Computed values

formula; system; theory; remark; result
(-111) face of bare monoclinic ZrO2; ordered monolayer of the phosphonic acid C12H11O3P (R-PO(OH)2 → RPO3H* + H*, R = biphenyl-4-yl, H* on a surface anion), coverage 2.25 molecules nm⁻², 1 per surface cell; r2SCAN+rVV10 on rev-vdW-DF2 geometries; "this kind of calculation missed its lab check; such changes were mostly too negative; protons moved, so the layer isn't quite the equation's product"; change in work function on coating (the step in the vacuum level, with no band bending) -1.23 eV
hydroxyl-terminated hexagonal La2O3(0001) with a surface OH density of 10.0 nm⁻²; "O atom (in AlClHO; bonded to H and Al; accepting an H bond from O) of the adsorbed product of the step O-AlCl2* + H2O → O-AlCl(OH)* + HCl (earlier: AlCl3 monomer binds at O-H and loses Cl as HCl), 0.83 nm⁻² coverage"; r2SCAN ΔSCF on r2SCAN+rVV10 geometries; "not checked against measurements; one of several forms of this termination; the surface is metastable, as it has a lower form; the product may have lower forms"; initial-state part of the O 1s shift (relative to O bonded to 2 H in gaseous H2O) -1.94 eV
silicon (Si); (Se_Si + Te_Si) complex, charge +1, spin 1/2, about C3v symmetry, nucleus: Si with 4 Si at 2.36 Å, 5.81 Å from the atom with the most spin, mean of 6 alike; r2SCAN on HSE06 geometries; "probably depends on the cell's size; sensitive to the k-mesh"; net spin on the atom (in its Voronoi cell) 0.008 electrons
Re diffusion within the Σ5 symmetric tilt grain boundary with (310) boundary plane and [001] tilt axis in fcc Rh; -; r2SCAN; this method missed its lab check; "activation energy including any defect formation (along [001]) 1.58 eV; activation energy including any defect formation (along [1-30]) 2.00 eV"
single C atom on free-standing single-layer 1H-MoS2 with a monovacancy in the upper S plane; -; RPBE-D3(0) on r2SCAN+rVV10 geometries; "barely checked against measurements; a lower site may be missing"; binding energy (at its deepest site, against the free atom, positive if bound) 6.62 eV
the reaction Mo((CH3)3CN)2(N(CH3)2)2* → Mo((CH3)3CN)(N(CH3)2)2* + (CH3)3CN* on Mo(110) precovered with 4.6 CO per nm²; 1.75 nm² cell; harmonic transition-state theory on optB88-vdW//rev-vdW-DF2; "the same calculation in rev-vdW-DF2 missed its lab check on clean surfaces' barriers; may be too fast, as any rise to the separated fragments isn't counted"; "log10 of the forward rate constant in s⁻¹ (200 °C) 5.6; log10 of the forward rate constant in s⁻¹ (300 °C) 6.9; log10 of the forward rate constant in s⁻¹ (400 °C) 7.8"
amorphous multicomponent oxide with In, Ga and Zn cations in a mole ratio of 1:4:1; O atom (neighbours Ga at 1.94 Å (which has 4 O), Ga at 1.95 Å (4 O), Ga at 2.06 Å (5 O), Zn at 2.31 Å (5 O)), pristine, quenched model 1, 1 eV broadening, energies calibrated against the measured ZnO peak; LAK with a full core hole on r2SCAN geometries; "such values missed their lab check; a learned potential made the glass"; "onset of the O K-edge absorption (where the cross-section reaches 0.25 Mb) 532.87 eV; centroid of the O K-edge absorption (over 528 to 548 eV) 538.34 eV; peak energy of the O K-edge absorption (the only peak) 534.0 eV"
gaseous Mg(iPr)2; name: diisopropylmagnesium; binary-encounter-Bethe (BEB) theory on G0W0 levels//ωB97X-D3(BJ); this method missed its lab check; peak total electron-impact ionization cross section 22.3 Å²